| crystal | space group | method | result |
|---|---|---|---|
| Cs2RbScF6 | I4/m | r2SCAN meta-GGA | computed smallest valence-to-conduction band separation at the same k-point 7.65 eV |
| K2LiInP2 | Ibam | HSE06 hybrid DFT | computed smallest valence-to-conduction band separation at the same k-point 2.11 eV; computed SOC-corrected band gap 2.07 eV |